| crystal | space group | system | functional | remark | result |
|---|---|---|---|---|---|
| monoclinic Al2 S2 Se1 | C2/m, no. 12 | sheet, 4 layers | r2SCAN+D3(BJ) | - | electron affinity (EA) 3.62 eV |
| In3Al2P4As | C2 | (100) surface, 9.1 Å film | PBEsol | - | electron affinity (EA) 3.96 eV |
| orthorhombic Ba1 Bi4 Ca1 Mg2 | Imma, no. 74 | - | PBEsol | - | E_f -0.60 eV atom⁻¹ |
| SrCaSn2O6 | Pmn21 | F substituting for O (site 4 of 4), 1 in 24 | PBEsol | doubtful: the cell isn't fully relaxed | energy of substitution -0.09 eV |
| rhombohedral Se6 Sn2 Ta1 | R-3, no. 148 | - | HSE06+D3(BJ) | doubtful: it includes the strain energy of another functional's geometry | E_f -0.53 eV atom⁻¹ |
| trigonal In1 Nb6 S8 | P3, no. 143 | selenium substitutional on sulfur (Se_{S}) (site 4 of 4), 6.25% Se | PBEsol | - | length of lattice vector a 9.571 Å; lattice parameter c 3.344 Å; average distance from the impurity site to the 4 nearest atoms 2.614 Å; volume change per atom 0.611 % |
| orthorhombic magnesium tin nitride | - | (100) facet, 11.8 Å film | HSE06 | - | electron affinity (EA) 4.04 eV |
| tetragonal Cr1 Rh8 | I4/mmm, no. 139 | (100) facet, 8.0 Å film | HSE06 | - | average DOS within approximately ±0.2 eV of the Fermi level 0.887 states/eV per atom |
| orthorhombic Cd1 Pb2 Se2 Te1 | Immm, no. 71 | neutral antisite tellurium on the selenium sublattice (Te_{Se}), 30-atom cell, from the pure elements | PET-MAD-S 1.6 (machine-learned potential) | - | defect formation enthalpy ΔHf 0.40 eV |
| hexagonal Mg3BN3 (magnesium boron nitride) | P63/mmc, no. 194 | tantalum substitutional on magnesium (Ta_{Mg}) (3-fold site), 1 in 24 | PBEsol | doubtful | energy of substitution 2.14 eV |
| monoclinic Ir (iridium) | C2/m, no. 12 | neutral iridium vacancy (Vac_{Ir}) (site 1 of 2), 27-atom cell | r2SCAN+SOC | - | average DOS within approximately ±0.4 eV of the Fermi level 1.034 states/eV per atom |
| NbV6Mo2 | - | (001) film, about 9 Å thick (on the ordered crystal's own axes), with Ta for the outermost V | HSE06 | - | theoretical band gap 0.00 eV |
| tetragonal Ag1 Ca3 In2 | P4/mmm, no. 123 | - | PBEsol | - | bulk modulus B0 40 GPa |
| orthorhombic Ba1 O3 Sn2 | Pca21, no. 29 | - | rMS-RPBEl | doubtful: it includes the strain energy of another functional's geometry | E_f -1.67 eV atom⁻¹ |
| monoclinic Mg3 Mo1 N4 | C2/m, no. 12 | (110) facet, 11.2 Å film | HSE06 | - | theoretical band gap 2.69 eV |
| monoclinic Ag1 Ga1 S1 Te1 | Cc, no. 9 | indium substitutional on gallium (In_{Ga}), 1 in 8 | optB88-vdW | - | theoretical largest energy gap near the Fermi level 0.608 eV; theoretical E_gap (HOMO-LUMO) 0.608 eV |
| orthorhombic F8 Mg1 Sr1 Zn2 | Cmmm, no. 65 | (010) facet, 10.6 Å film | PBEsol | - | valence band maximum below the vacuum level 7.43 eV |
| Y2Rh3Si | R-3m | neutral Y vacancy, 24-atom cell, from the pure elements | HSE06 | doubtful: it includes the strain energy of another functional's geometry | defect formation enthalpy ΔHf 2.06 eV |
| tetragonal Br2 Cl4 Rb2 Sn1 | I4/mmm, no. 139 | - | HISS | - | theoretical band gap 4.03 eV |
| monoclinic Ag5 Al2 Au5 | C2/m, no. 12 | mercury substitutional on aluminum (Hg_{Al}), 1 in 6 | SCAN+rVV10 | - | average DOS within approximately ±0.4 eV of the Fermi level 0.269 states/eV per atom |
| monoclinic Cd1 Hg2 S2 Se1 | C2, no. 5 | chlorine substitutional on selenium (Cl_{Se}), 1 in 4 | r2SCAN+D3(BJ)-ATM | - | energy of substitution 0.30 eV |
| ZrCu7Al5 | Cm | - | r²SCAN | - | length of lattice vector a 9.816 Å; lattice parameter b 8.465 Å; lattice parameter c 4.887 Å |
| cubic Hf1 Ni4 Rh1 | F-43m, no. 216 | copper substitutional on rhodium (Cu_{Rh}), 1 in 4 | r²SCAN | - | length of lattice vector a 6.665 Å; average distance from the impurity site to the 16 nearest atoms 2.790 Å; volume change per atom -0.315 % |
| Mg3WO6 | P21/c | (010) surface, 10.6 Å film | PBEsol | - | surface energy per unit area 1.23 J/m² |